{"formula": "Ti2PtCo", "sg": "P4/mmm", "xc": "PET-OMat-S (machine-learned potential)", "lowest optical phonon at the zone centre (negative if imaginary) [cm⁻¹]": 113.3}
{"formula": "PbFCl-type zirconium oxysulfide", "case": "-3% uniaxial strain along [110], other dimensions held", "xc": "DFT (PBE)", "lowest optical phonon at the zone centre (negative if imaginary) [cm⁻¹]": 164.7}
{"formula": "Ba2F2FeGaO4", "sg": "I4/mmm", "xc": "CHGNet 0.3.0 (machine-learned potential)", "lowest optical phonon at the zone centre (negative if imaginary) [cm⁻¹]": -192.4}
{"formula": "AlIn3O6", "sg": "R3", "xc": "SevenNet-0+D3(BJ) (machine-learned potential)", "lowest optical phonon at the zone centre (negative if imaginary) [cm⁻¹]": 126.1}
{"formula": "hcp lithium", "case": "+3.6% biaxial strain in the (11-20) plane, other dimensions held", "xc": "optB88-vdW", "lowest optical phonon at the zone centre (negative if imaginary) [cm⁻¹]": 128.1}
{"formula": "N2NbZr", "sg": "P4/mmm", "case": "+1.2% biaxial strain in the (001) plane", "xc": "MACE-MPA-0 (machine-learned potential)", "lowest optical phonon at the zone centre (negative if imaginary) [cm⁻¹]": 51.02}
{"formula": "La2MnS6V", "sg": "Fm-3m", "xc": "MACE-MPA-0 (machine-learned potential)", "remark": "not the ground state", "lowest optical phonon at the zone centre (negative if imaginary) [cm⁻¹]": -150.6}
{"formula": "GaNi3", "sg": "Pm-3m", "case": "on the lattice of Ni3Si", "xc": "DFT (PBEsol)", "lowest optical phonon at the zone centre (negative if imaginary) [cm⁻¹]": 188.2}
{"formula": "CsLaS2", "sg": "R-3m", "case": "+1% biaxial strain in the (0001) plane", "xc": "DFT (PBE)", "lowest optical phonon at the zone centre (negative if imaginary) [cm⁻¹]": 53.92}
{"formula": "AlB4Zr", "sg": "Pmmm", "case": "+1% biaxial strain in the (001) plane", "xc": "DFT (PBE)", "lowest optical phonon at the zone centre (negative if imaginary) [cm⁻¹]": 133.2}
{"formula": "Cd2PbSSe2", "sg": "P-3m1", "case": "+2.4% biaxial strain in the (0001) plane", "xc": "PET-MAD-S 1.6 (machine-learned potential)", "lowest optical phonon at the zone centre (negative if imaginary) [cm⁻¹]": 29.62}
{"formula": "AlBiO6Pb2", "sg": "Fm-3m", "xc": "SevenNet-l3i5 (machine-learned potential)", "lowest optical phonon at the zone centre (negative if imaginary) [cm⁻¹]": -171.9}
{"formula": "L10 iron platinum", "xc": "SevenNet-0 (machine-learned potential)", "lowest optical phonon at the zone centre (negative if imaginary) [cm⁻¹]": 98.21}
{"formula": "K2PPb2Sb", "sg": "P3m1", "xc": "DFT (PBE)", "lowest optical phonon at the zone centre (negative if imaginary) [cm⁻¹]": 26.85}
{"formula": "Al4SSe3", "sg": "P3m1", "xc": "r2SCAN+rVV10", "lowest optical phonon at the zone centre (negative if imaginary) [cm⁻¹]": 21.46}
{"formula": "As3GaIn2", "sg": "Imm2", "case": "on the lattice of In2GaP3", "xc": "PET-MAD-S 1.6 (machine-learned potential)", "lowest optical phonon at the zone centre (negative if imaginary) [cm⁻¹]": 45.90}